compound; symmetry; case; method; remark; solute-vacancy binding energy (positive if they attract) [eV]
Nb2N; P-31m; K migration by the vacancy mechanism, on Nb's site, paired with a vacancy of Nb; RPBE on r2SCAN geometries; not checked against measurements; 1.55
HfN; Fm-3m; Ga diffusion by exchange with a vacancy, Hf-site substitutional–vacancy pair, vacancy also on the Hf site; PBEsol on r2SCAN geometries; not checked against measurements; 0.24
Au; Fm-3m; Ti diffusion by exchange with a vacancy, Au-site substitutional–vacancy pair, vacancy also on the Au site; optB86b-vdW on r2SCAN geometries; "not checked against measurements; a moment differs between the k-meshes"; 0.02
Ni2Si; Pnma; Ru diffusion by exchange with a vacancy, Ni-substitutional, in a pair with V_Ni, axes chosen so that c > a > b; RPBE on r2SCAN geometries; not checked against measurements; 0.10
NbN; P-6m2; Rh migration by the vacancy mechanism, on N's site, paired with a vacancy of N; optB86b-vdW on r2SCAN geometries; not checked against measurements; 0.83
AlRh; Pm-3m; Ru diffusion by exchange with a vacancy, Rh-site substitutional–vacancy pair, vacancy also on the Rh site; r2SCAN; not checked against measurements; -0.06
AlSc; Pm-3m; Cr diffusion by exchange with a vacancy, Al-site substitutional–vacancy pair, vacancy also on the Al site; optB86b-vdW on r2SCAN geometries; not checked against measurements; -0.09
IrSi; Pnma; Nb diffusion by exchange with a vacancy, Ir-substitutional, in a pair with V_Ir, axes chosen so that c > a > b; optB86b-vdW on r2SCAN geometries; not checked against measurements; 0.17